DFT results

compound, case, method, remark, result
a-HfO₂ with an OH site density of 6.7 sites/nm², "reaction O-H* + Hf(NEtMe)4 → O-Hf(NEtMe)3* + HNEtMe (Hf(NEtMe)4 = tetrakis(ethylmethylamido)hafnium) at a full inhibitor layer of (dimethylamino)trimethylsilane (bound by SiMe3(NMe2) + H* → SiC3H9* + C2H7N; 2.5 per nm²), lateral cell area 1.19 nm², under 10 Pa of gas", transition-state theory on ωB97M-V//r2SCAN+rVV10, "not checked against measurements; a surface atom is drawn up, over an unknown barrier; from a constrained structure, not a true saddle; one patch of a glass that a learned potential made; the top may be a constrained point on the way into the layer; with estimated vibrations", "Arrhenius activation energy at 250 °C, relative to the adsorbed state 1.63 eV; log10 of the forward rate constant from the adsorbed state (s⁻¹) at 250 °C -6.4; common logarithm of the rate coefficient for the reverse process (per second) at 250 °C 2.5; log10 of the reaction probability per surface collision at 250 °C -17.0"
a-SiO₂ with an OH site density of 4.1 sites/nm², "reaction O-H* + Hf(NMe2)4 → O-Hf(NMe2)3* + HNMe2 (Hf(NMe2)4 = tetrakis(dimethylamido)hafnium) at a full inhibitor layer of trimethoxy(phenyl)silane (bound by SiPh(OMe)3 + H* → SiC8H11O2* + CH4O; 2.1 per nm²), lateral cell area 1.45 nm², under 10 Pa of gas", transition-state theory on optB88-vdW//r2SCAN+rVV10, not checked against measurements; one patch of a glass that a learned potential made; the slab has a lower form; the top may be a constrained point on the way into the layer; with estimated vibrations, "Arrhenius activation energy at 250 °C, relative to the adsorbed state 0.68 eV; log10 of the forward rate constant from the adsorbed state (s⁻¹) at 250 °C 1.8; common logarithm of the rate coefficient for the reverse process (per second) at 250 °C 3.1; log10 of the reaction probability per surface collision at 250 °C -7.4"
"W(110), with half a layer of O in threefold hollows (2×1)", "reaction aniline → NHPh* + H* (by N-H scission, on the surface's metal atoms), 1.13 nm² cell, gas at 10 Pa", transition-state theory on r2SCAN+rVV10, this method missed its lab check on sticking probabilities; with estimated vibrations, "Arrhenius activation energy at 250 °C, relative to the adsorbed state 0.93 eV; log10 of the prefactor of the reaction from the adsorbed state in s⁻¹ at 250 °C 12.8; log10 of the forward rate constant from the adsorbed state (s⁻¹) at 250 °C 3.8; common logarithm of the rate coefficient for the reverse process (per second) at 250 °C -2.4; log10 of the reaction probability per surface collision at 250 °C -2.4"
bare amorphous Al₂O₃ substrate, "reaction HfCl4 → HfCl3* + Cl*, lateral cell area 1.11 nm², under 10 Pa of gas", transition-state theory on HSE06-D3(BJ)//r2SCAN+rVV10, r2SCAN+rVV10 missed its lab check on sticking probabilities; one patch of a glass that a learned potential made, "Arrhenius activation energy at 250 °C, relative to the adsorbed state 0.46 eV; log10 of the forward rate constant from the adsorbed state (s⁻¹) at 250 °C 7.7; common logarithm of the rate coefficient for the reverse process (per second) at 250 °C 5.8; log10 of the forward rate per site in s⁻¹ at 250 °C, ignoring the reverse reaction 4.1"
a-Si₃N₄ with an areal density of 4.3 per nm² for NH₂ and 4.3 per nm² for NH, "reaction [C4H11O3Si]* + Mo(CO)6 → [C4H11O3Si]Mo(CO)5* + CO at a full inhibitor layer of butyltrihydroxysilane (bound by Si(nBu)(OH)3 + NH2* → SiC4H11O3* + NH3; 3.4 per nm²), less one molecule per cell,, lateral cell area 1.16 nm², under 10 Pa of gas", transition-state theory on rev-vdW-DF2//r2SCAN+rVV10, not checked against measurements; an unconfirmed saddle; its edge-sharing tetrahedra may be unusually reactive; one patch of a glass that a learned potential made; the reference layer relaxed to a lower form; the slab has a lower form; with estimated vibrations, "Arrhenius activation energy at 250 °C, relative to the adsorbed state 1.44 eV; log10 of the forward rate constant from the adsorbed state (s⁻¹) at 250 °C -2.3; common logarithm of the rate coefficient for the reverse process (per second) at 250 °C 6.9; log10 of the reaction probability per surface collision at 250 °C -12.7"
clean Ru(0001), "reaction RuCpEt(CO)2 → C9H9O2Ru* + H* (by C-H scission; RuCpEt(CO)2 = dicarbonyl(cyclopentadienyl)(ethyl)ruthenium) at a full inhibitor layer of aniline (bound by aniline → C6H6N* + ½ H2; 1.9 per nm²), lateral cell area 1.57 nm², under 10 Pa of gas", transition-state theory on optB88-vdW//r2SCAN+rVV10, not checked against measurements; a higher saddle may lie on the way; an unconfirmed saddle; with estimated vibrations, "Arrhenius activation energy at 250 °C, relative to the adsorbed state 0.51 eV; log10 of the forward rate constant from the adsorbed state (s⁻¹) at 250 °C 8.1; common logarithm of the rate coefficient for the reverse process (per second) at 250 °C 7.1; log10 of the reaction probability per surface collision at 250 °C 0.0"
clean TiN(100), "reaction Ru(chd)(CO)3 → C9H7O3Ru* + H* (by C-H scission, on the surface's metal atoms; Ru(chd)(CO)3 = tricarbonyl(1,3-cyclohexadiene)ruthenium) at a full inhibitor layer of acetylacetone (enol) (bound by Hacac → C5H7O2* + ½ H2; 3.4 per nm²), less one molecule per cell,, lateral cell area 1.78 nm², under 10 Pa of gas", transition-state theory on optB88-vdW//r2SCAN+rVV10, "not checked against measurements; from a constrained structure, not a true saddle; its electronic state is in doubt; with estimated vibrations", "Arrhenius activation energy at 250 °C, relative to the adsorbed state 2.00 eV; log10 of the forward rate constant from the adsorbed state (s⁻¹) at 250 °C -7.0"
clean Cu(111), "reaction Hf(OtBu)4 → C16H35HfO4* + H* (by C-H scission; Hf(OtBu)4 = tetrakis(tert-butoxo)hafnium) at a full inhibitor layer of pyridine (bound by pyridine → C5H4N* + ½ H2; 4.7 per nm²), less one molecule per cell,, lateral cell area 1.48 nm², under 10 Pa of gas", transition-state theory on rev-vdW-DF2//r2SCAN+rVV10, not checked against measurements; with estimated vibrations, "Arrhenius activation energy at 250 °C, relative to the adsorbed state 1.68 eV; log10 of the forward rate constant from the adsorbed state (s⁻¹) at 250 °C -4.6; common logarithm of the rate coefficient for the reverse process (per second) at 250 °C 9.8; log10 of the reaction probability per surface collision at 250 °C -18.9"